Q: What does vdW-DF-cx give for cubic LiI (lithium iodide) [#225]?
A: The TO phonon at Γ is 167 cm⁻¹.
As measured, it has a zone-centre TO phonon of 144 cm⁻¹ (NaCl structure).